{"formula": "lone Nb in polar HfO2 at Δμ(O) = −2 eV", "xc": "VASP (PBEsol, Makov-Payne)", "remark": "Fermi level 2 eV below the conduction edge", "formation energy E_f [eV]": 0.326}
{"formula": "ZrO₂ with a vacant 4-coordinated lattice site at Δμ(O) = −2 eV", "xc": "DFT-HSE06", "remark": "Fermi level 2 eV below the conduction edge", "formation energy E_f [eV]": 3.97}